Computed values

1. Bi3SbTe6 (Pm), sheet, 1 layer: LDA ionization potential 5.45 eV